DFT results

As_B-H_i in cubic boron arsenide (charge +1, atom: B with 4 As at 2.06 to 2.08 Å, 3.4 Å from the defect) was studied in HSE06 ΔSCF on r2SCAN geometries (remark: such values missed their lab check, which had only other elements; one k-point can split like atoms by about 0.3 eV), where its B 1s binding energy shift with respect to the pristine bulk equals 0.49 eV.